Task: estimate the r2SCAN+rVV10 with HSE06 band edges result for F-43m ZnSe(110) on Pca21 Bi2MoO6(120), fit 3.
Answer: valence band offset ΔEv (positive if lower in Bi2MoO6) 1.64 eV and conduction band offset ΔEc (positive if lower in Bi2MoO6) 0.932 eV

Task: estimate the r2SCAN+rVV10 with HSE06 band edges result for Fm-3m SrF2(110) on Cmc21 Sr2Nb2O7(010).
Answer: valence band offset ΔEv (positive if lower in Sr2Nb2O7) -2.55 eV and conduction band offset ΔEc (positive if lower in Sr2Nb2O7) 2.47 eV

Task: estimate the r2SCAN+rVV10 with HSE06 band edges result for the MgI2(0001) (P-3m1)/InSe(0001) (P-6m2) heterointerface.
Answer: valence band offset ΔEv (positive if lower in InSe) -1.05 eV and conduction band offset ΔEc (positive if lower in InSe) 1.99 eV

Task: estimate the r2SCAN+rVV10 with HSE06 band edges result for the KH(100) (Fm-3m)/PbTiO3(100) (P4mm) heterointerface.
Answer: valence band offset ΔEv (positive if lower in PbTiO3) -0.411 eV and conduction band offset ΔEc (positive if lower in PbTiO3) 1.24 eV

Q: What does r2SCAN+rVV10 with HSE06 band edges give for the SrF2(111) (Fm-3m)/Ge4As2Te7(0001) (R-3m) heterointerface?
A: The valence band offset ΔEv (positive if lower in Ge4As2Te7) is -4.74 eV.

Q: What does r2SCAN+rVV10 with HSE06 band edges give for the Y2Ti2O7(110) (Fd-3m)/CdS(110) (F-43m) heterointerface?
A: The valence band offset ΔEv (positive if lower in CdS) is -1.15 eV and the conduction band offset ΔEc (positive if lower in CdS) is 1.24 eV.

Q: What does r2SCAN+rVV10 with HSE06 band edges give for P63/mmc YSF(10-10) on Pnma CsPbBr3(010)?
A: The valence band offset ΔEv (positive if lower in CsPbBr3) is -1.09 eV and the conduction band offset ΔEc (positive if lower in CsPbBr3) is 0.773 eV.

Task: estimate the r2SCAN+rVV10 with HSE06 band edges result for the CuAlO2(01-12) (R-3m)/CuGaO2(01-12) (R-3m) heterointerface.
Answer: valence band offset ΔEv (positive if lower in CuGaO2) 0.0863 eV and conduction band offset ΔEc (positive if lower in CuGaO2) 1.14 eV

Task: estimate the r2SCAN+rVV10 with HSE06 band edges result for the CaO(100) (Fm-3m)/Ca2SnO4(010) (Pbam) heterointerface, coincidence cell 2.
Answer: valence band offset ΔEv (positive if lower in Ca2SnO4) 0.420 eV and conduction band offset ΔEc (positive if lower in Ca2SnO4) 1.26 eV

Q: What does r2SCAN+rVV10 with HSE06 band edges give for the CdS(11-20) (P6_3mc)/ZnAl2S4(100) (Fd-3m) heterointerface?
A: The valence band offset ΔEv (positive if lower in ZnAl2S4) is -0.0952 eV and the conduction band offset ΔEc (positive if lower in ZnAl2S4) is -1.32 eV.

Task: estimate the r2SCAN+rVV10 with HSE06 band edges result for the MgF2(100) (P4_2/mnm)/CsH(100) (Fm-3m) heterointerface.
Answer: valence band offset ΔEv (positive if lower in CsH) -4.64 eV and conduction band offset ΔEc (positive if lower in CsH) 1.77 eV

Task: estimate the r2SCAN+rVV10 with HSE06 band edges result for the CsS(011) (Immm)/AlGaAs2(100) (P-4m2) [zincblende (110)] heterointerface.
Answer: valence band offset ΔEv (positive if lower in AlGaAs2) -0.209 eV and conduction band offset ΔEc (positive if lower in AlGaAs2) 0.744 eV

Q: What does r2SCAN+rVV10 with HSE06 band edges give for P63/mmc MoS2(0001) on P2/c GdTaO4(001) (remark: 4f levels left out)?
A: The valence band offset ΔEv (positive if lower in GdTaO4) is 2.67 eV and the conduction band offset ΔEc (positive if lower in GdTaO4) is -1.49 eV.

Q: What does r2SCAN+rVV10 with HSE06 band edges give for the BaSe(100) (Fm-3m)/AuBr(001) (P4_2/ncm) heterointerface?
A: The valence band offset ΔEv (positive if lower in AuBr) is 0.738 eV and the conduction band offset ΔEc (positive if lower in AuBr) is 0.901 eV.

Task: estimate the r2SCAN+rVV10 with HSE06 band edges result for the SrF2(111) (Fm-3m)/Ba2ZnN2(101) (I4/mmm) heterointerface.
Answer: valence band offset ΔEv (positive if lower in Ba2ZnN2) -6.44 eV and conduction band offset ΔEc (positive if lower in Ba2ZnN2) 1.45 eV

Q: What does r2SCAN+rVV10 with HSE06 band edges give for the GaF3(10-14) (R-3c)/SiGe(110) (F-43m) heterointerface?
A: The valence band offset ΔEv (positive if lower in SiGe) is -6.98 eV and the conduction band offset ΔEc (positive if lower in SiGe) is -0.228 eV.

Task: estimate the r2SCAN+rVV10 with HSE06 band edges result for the NaF(100) (Fm-3m)/Y6WO12(01-12) (R-3) heterointerface.
Answer: valence band offset ΔEv (positive if lower in Y6WO12) -2.69 eV and conduction band offset ΔEc (positive if lower in Y6WO12) 1.73 eV

Task: estimate the r2SCAN+rVV10 with HSE06 band edges result for P-3m1 MgBr2(0001) on P-3m1 Tm2O2S(0001), fit 2 (remark: 4f levels left out).
Answer: valence band offset ΔEv (positive if lower in Tm2O2S) -2.03 eV and conduction band offset ΔEc (positive if lower in Tm2O2S) -0.705 eV

Task: estimate the r2SCAN+rVV10 with HSE06 band edges result for the GeO2(101) (P4_2/mnm)/SrAu2O4(110) (I4_1/a) heterointerface.
Answer: valence band offset ΔEv (positive if lower in SrAu2O4) -0.647 eV and conduction band offset ΔEc (positive if lower in SrAu2O4) -0.0257 eV

Task: estimate the r2SCAN+rVV10 with HSE06 band edges result for the CdS(10-10) (P6_3mc)/SrF2(111) (Fm-3m) heterointerface.
Answer: valence band offset ΔEv (positive if lower in SrF2) 3.60 eV and conduction band offset ΔEc (positive if lower in SrF2) -3.28 eV

Task: estimate the r2SCAN+rVV10 with HSE06 band edges result for the NaF(100) (Fm-3m)/LiO(0001) (P6_3/mmc) heterointerface.
Answer: valence band offset ΔEv (positive if lower in LiO) -3.34 eV and conduction band offset ΔEc (positive if lower in LiO) 1.13 eV

Q: What does r2SCAN+rVV10 with HSE06 band edges give for the AlN(10-10) (P6_3mc)/YAlO3(110) (Pnma) heterointerface?
A: The valence band offset ΔEv (positive if lower in YAlO3) is 1.24 eV and the conduction band offset ΔEc (positive if lower in YAlO3) is -0.474 eV.

Task: estimate the r2SCAN+rVV10 with HSE06 band edges result for the BaCO3(100) (Pnma)/CdTe(111)B (F-43m) heterointerface.
Answer: valence band offset ΔEv (positive if lower in CdTe) -2.45 eV and conduction band offset ΔEc (positive if lower in CdTe) 2.52 eV

Task: estimate the r2SCAN+rVV10 with HSE06 band edges result for the CaO(100) (Fm-3m)/SiC2N4(100) (Pn-3m) heterointerface.
Answer: valence band offset ΔEv (positive if lower in SiC2N4) -0.413 eV and conduction band offset ΔEc (positive if lower in SiC2N4) -0.664 eV